Calculated properties

Q: What does r²SCAN give for triclinic C14H12F12I2N2 (space group P-1) (at 6 GPa) (remark: doubtful)?
A: The electron effective mass m* is 4.76 m₀.

Task: estimate the GGA-PBEsol result for tetragonal ordered Ba0.5Sr0.5Se0.75Te0.25 (space group I4/mmm) (at 2 GPa).
Answer: atomic volume 33 Å³ per atom

Task: estimate the PET-OMAD-S (machine-learned potential) result for tetragonal ordered Hg0.8Zn0.2Se0.2Te0.8 (space group I-4m2) (-1% isotropic strain within the (001) plane).
Answer: atomic volume 32 Å³ per atom

Task: estimate the GGA-PBEsol result for monoclinic Ti2Nb4Ni9 (space group C2/m).
Answer: enthalpy of formation -0.2 eV/atom

Q: What does PBEsol+SOC give for rhombohedral Pd6Te5S (space group R32)?
A: The DOS within ~0.4 eV of E_F is 0.532 states/eV per atom.

Task: estimate the GGA-PBEsol result for tetragonal TaW6Co (space group P4/mmm).
Answer: atomic volume 15 Å³ per atom

Task: estimate the WC result for orthorhombic PtNiCuAl (space group Pmmm) (remark: doubtful: it includes the strain energy of another functional's geometry).
Answer: enthalpy of formation -0.6 eV/atom

Task: estimate the rSCAN result for trigonal ordered CdMnSe0.5Te1.5 (space group P3m1).
Answer: magnetic moment per atom 1.2 μ_B/atom

Q: What does revPBE0 give for rhombohedral ZnMn2TiO6 (space group R3) (-1.5% isotropic strain within the (0001) plane)?
A: The calculated bandgap energy is 3.4 eV.

Q: What does HSE give for trigonal ordered In0.5Al0.5BP2 (space group P3m1) (-1.5% isotropic strain within the (0001) plane) (remark: doubtful)?
A: The calculated bandgap energy is 0.3 eV.

Task: estimate the SG4 result for tetragonal Hg2PbSiP4 (space group I-4).
Answer: atomic volume 23 Å³ per atom

Task: estimate the TM result for tetragonal LaBi (lanthanum monobismuthide) (space group P4/mmm) (at 6 GPa).
Answer: atomic volume 29 Å³ per atom

Task: estimate the HSE result for cubic NaBa2O6At (space group Fm-3m) (uniaxial strain ∥ [001]: -3.6%, transverse dimensions constant).
Answer: calculated bandgap energy 3.0 eV

Q: What does MACE-MPA-0 (machine-learned potential) give for U3Si (space group I4/mmm)?
A: The Hill-averaged shear modulus G_H is 49.43 GPa, the VRH Young's modulus is 133.8 GPa, the relative energy vs. the Pm-3m polymorph is -17.31 meV per atom, the Poisson's ratio ν_H in the Hill approximation is 0.353, the longitudinal wave velocity of the polycrystalline aggregate is 3.657 km/s and the polycrystalline transverse sound velocity is 1.742 km/s.
As measured, U3Si (I4/mcm) has a Young's modulus of 189.27 GPa (293 K).

Q: What does GGA-PBEsol give for tetragonal Ba2TiPbO6 (space group P4/mmm)?
A: The atomic volume is 14 Å³ per atom.

Task: estimate the HSE06+BSE result for rhombohedral LuAlH6 (space group R-3m) (at 8 GPa).
Answer: n at 589 nm including e–h interaction 2.795